Calculated properties

- trigonal HgCdSe2 [P3m1]: PBE+D3(BJ) V/N 29.4 A^3/atom
- rhombohedral InGaSeTe [R3m], under biaxial strain of -1% in the (0001) plane: LDA V/N 28.5 A^3/atom
- Cd2AgZn [Fm-3m]: PET-OMAD-S (machine-learned potential) V/N 17.7 A^3/atom
- tetragonal Hf3TiO8 [P-4m2]: PBE V/N 11.0 A^3/atom